First-principles data

## orthorhombic Ba3Sr6Ir (space group Cmcm), 193Ir Mössbauer resonance
r2SCAN results
isomer shift against Ir metal (Ir): 2.87 mm/s

## triclinic IrV2Se6 (space group P-1), 193Ir Mössbauer resonance
r2SCAN+rVV10 results
isomer shift against Ir metal (Ir): -0.47 mm/s

## cubic TiNiIrZn (space group F-43m), 193Ir Mössbauer resonance
r2SCAN results
isomer shift against Ir metal (Ir): 1.18 mm/s
quadrupole splitting (Ir): 0.00 mm/s

## orthorhombic CaIrZn2 (space group Cmcm), 193Ir Mössbauer resonance
r2SCAN results
isomer shift against Ir metal (Ir): 0.91 mm/s

## cubic Y2IrPd (space group Fm-3m), 193Ir Mössbauer resonance
r2SCAN results
isomer shift against Ir metal (Ir): 2.03 mm/s
quadrupole splitting (Ir): 0.00 mm/s

## YIr2In7 (space group I4/mmm), 193Ir Mössbauer spectrum
r2SCAN results
isomer shift against Ir metal (Ir): -0.19 mm/s

## orthorhombic Mg3IrCu (space group Cmcm), 193Ir Mössbauer resonance
r2SCAN results
isomer shift against Ir metal (Ir): 0.64 mm/s

## monoclinic IrZn8Ga2 (space group C2/m), 193Ir Mössbauer resonance
r2SCAN results
isomer shift against Ir metal (Ir): -0.69 mm/s

## Sc4IrCu2Al (space group R-3m), 193Ir Mössbauer spectrum
r2SCAN results
isomer shift against Ir metal (Ir): 2.50 mm/s

## rhombohedral SrMgIrZn (space group R3m), 193Ir Mössbauer resonance
r2SCAN results
isomer shift against Ir metal (Ir): 0.96 mm/s

## monoclinic IrAuIn3 (space group P2), 193Ir Mössbauer resonance
r2SCAN results
isomer shift against Ir metal (Ir): -0.44 mm/s

## orthorhombic Mg8Ir2Pd (space group Immm), 193Ir Mössbauer resonance
r2SCAN results
isomer shift against Ir metal (Ir): 1.06 mm/s

## PdIrVS4 (space group Imma), 193Ir Mössbauer spectrum
r2SCAN results
isomer shift against Ir metal (Ir): -0.60 mm/s

## orthorhombic WNi2Ir (space group Pmmn), 193Ir Mössbauer resonance
r2SCAN results
isomer shift against Ir metal (Ir): 1.32 mm/s

## monoclinic Rb3K2IrO6 (space group C2/m), 193Ir Mössbauer resonance
r2SCAN results
isomer shift against Ir metal (Ir): 1.40 mm/s

## SrIr4Si2 (space group P42/mnm), 193Ir Mössbauer spectrum
r2SCAN results
isomer shift against Ir metal (Ir): -0.12 mm/s